First-principles data

[r2SCAN] LiCm2HO3 (#71): energy above the convex hull = 9 meV atom⁻¹, cohesive energy Ec = 5.50 eV atom⁻¹, mass density = 11.53 g/cm3, M_tot = 0.00 μB per formula unit, formation energy per atom including spin-orbit coupling = -2.622 eV atom⁻¹
[r2SCAN] LaRhTe (#194): La-5d N(EF) per eV per La atom = 0.43, La-4f N(EF) per eV per La atom = 0.047, Rh-4d N(EF) per eV per Rh atom = 0.14, Te-5s N(EF) per eV per Te atom = 0.003, Te-5p N(EF) per eV per Te atom = 0.073
[r2SCAN] LiPuO2 (#14): magnetic moment per atom = 1.25 μB/atom
[r2SCAN] HfAu6In (C2/m): N(EF) with SOC = 0.21 per eV per atom
[r2SCAN] Hf2Zn3 (#63): plasma energy = 3.85 eV, RMS Fermi velocity = 3.96 ×10⁵ m/s, interconnect figure of merit ρλ = 14.2 ×10⁻¹⁶ Ω m², lowest plasma frequency ωp = 2.27 eV, highest plasma frequency ωp in any direction = 4.99 eV, resistivity–mean free path product along the best axis = 9.62 ×10⁻¹⁶ Ω m²
[r2SCAN] LaPdBeN (#129): density of states at the Fermi energy = 0.24 per eV per atom
[r2SCAN] Sr2MgIr2Ga (#72): volume-specific absorption cross-section σ_abs/V of a small sphere in H₂O (400–700 nm) = 17 μm²/μm³, volume-specific absorption cross-section σ_abs/V of a small sphere in H₂O (700–1350 nm) = 5.4 μm²/μm³
[r2SCAN] Hf2ZrFe2Pd2As4 (#6): density of states at the Fermi energy = 0.17 per eV per atom
[r2SCAN] Y5Si4 (#14): Y 4d electron count per atom (filled states) = 2.1, occupied Y 4d band centre relative to EF = -2.12 eV, Si 3p electron count per atom (filled states) = 3.1, occupied Si 3p band centre relative to EF = -2.46 eV
[r2SCAN+U] SrNiSi2O6 (#15): Pugh ratio (K/G) = 1.83, P-wave velocity VP = 7.16 km s⁻¹, shear wave velocity = 4.02 km s⁻¹, average speed of sound = 4.48 km s⁻¹, Debye characteristic temperature = 591 K, κ_min = 1.7 W/mK
[r2SCAN] Sc6CoGa2 (P-62m): formation enthalpy = -0.41 eV atom⁻¹
[r2SCAN+U] perovskite KCoF3 (Pm-3m): energy offset ΔE to the next same-spin valence band = 0.00 eV
[r2SCAN] Pd2Al3 (#139): shear elastic modulus = 46.5 GPa, Young's modulus = 126 GPa, Poisson ratio = 0.36, mass density = 6.71 g/cm3, inverse volume compressibility = 150 GPa, universal anisotropic index = 5.0 [expt.: Pd2Al3 (P-3m1): density 6.132 g/cm³ (X-ray)]
[HSE06] AgBiNiF6 (P-31c): calculated smallest valence-to-conduction band separation at the same k-point = 4.62 eV, calculated band gap including spin-orbit coupling = 4.03 eV
[r2SCAN] YbNi2Si2 (#139): Yb-site μ_spin magnitude (incl. SOC) = 0.16 μB
[r2SCAN] Hf5AuSb3 (#193): unscreened free-carrier plasma energy ħω_p = 3.03 eV, unscreened plasma energy (minimum over polarisation directions) = 2.43 eV, lowest plasmon frequency = 17.65 eV, solar absorptance αs (opaque) = 44 %, visible light transmittance of a 10 nm film = 24 %, width of the hyperbolic region = 0.00 eV
[r2SCAN] BaPb (#63): resistivity × MFP, worst axis = 181 ×10⁻¹⁶ Ω m²
[r2SCAN+rVV10] CaSc2Te4 (#63): volume = 29.6 Å3/atom
[r2SCAN+rVV10 shifted to the HSE06 gap] NaB3H8 (Pmmn): refractive index n (λ → ∞) = 1.63, ion-clamped dielectric constant = 2.65, n(589 nm) = 1.65, long-wavelength Δn = 0.072, Δn at 589 nm = 0.077, Abbe's number = 48
[r2SCAN] Zr2Cu2Au (#127): interband ε2 at 3 eV = 14, interband ε2 at 5 eV = 8.9
[r2SCAN] Ca3Au9Si2 (#58): Au 5d electron count per atom (filled states) = 9.7, occupied Au 5d band centre relative to EF = -4.86 eV, Si 3p electron count per atom (filled states) = 3.4, occupied Si 3p band centre relative to EF = -3.85 eV
[r2SCAN] MgZn5 (#191): interband ε2 at 0.5 eV = 69, interband ε2 at 0.75 eV = 56, interband ε2 at 1 eV = 63, interband ε2 at 1.25 eV = 44, interband ε2 at 1.5 eV = 26, interband ε2 at 2 eV = 22
[r2SCAN] Ba2Zn6Si3 (P-62m): compression modulus = 58 GPa
[r2SCAN shifted to the HSE06 gap] NaCuZrSe2S (C2/m): refractive index at 589 nm normal to the bc plane = 2.84, n (E ∥ b, λ = 589 nm) = 3.55, refractive index nc at 589 nm = 3.94
[r2SCAN] Hf3Ni2CuZn3 (P-62m): second-order elastic constant C11 = 228 GPa, second-order elastic constant C12 = 95.0 GPa, second-order elastic constant C13 = 126 GPa, second-order elastic constant C33 = 186 GPa, second-order elastic constant C44 = 92.1 GPa
[r2SCAN+U] NaZnFe2(PO4)3 (#19): absolute value of the nuclear quadrupole coupling constant of zinc = 10.8 MHz, highest NQR transition frequency for Zn = 3.13 MHz
[r2SCAN] CaMg6Cu6 (Immm): formation enthalpy = -0.08 eV atom⁻¹
[r2SCAN] indium tantalate (#109): average Bader charge of In = 2.05 e, average Bader charge of Ta = 3.06 e, average Bader charge of O = -1.28 e
[r2SCAN] TiMoAs4 (#8): resistivity × MFP, worst axis = 751 ×10⁻¹⁶ Ω m²
[r2SCAN] Mg5Rh2ZnIn2 (#127): Rh-4d N(EF) per eV per Rh atom = 0.54, Zn-3d N(EF) per eV per Zn atom = 0.005, In-5s N(EF) per eV per In atom = 0.087, In-5p N(EF) per eV per In atom = 0.60
[r2SCAN+U shifted to the HSE06 gap] MgZnCoF6 (#163): threshold energy for direct absorption of 1 per micrometer = 6.87 eV, calculated energy difference ΔE (absorption onset minus band gap) = 1.61 eV, threshold energy for direct absorption of 10 per micrometer = 8.01 eV, α_dir(589 nm) = 0.00 per μm, ideal PCE at 0.5 μm absorber thickness (direct transitions only) = 0.0 %
[r2SCAN+rVV10] dicesium disulfide (#71): Pugh ratio (K/G) = 5.64, P-wave velocity VP = 2.35 km s⁻¹, shear wave velocity = 0.89 km s⁻¹, average speed of sound = 1.01 km s⁻¹, Debye characteristic temperature = 87 K, κ_min = 0.19 W/mK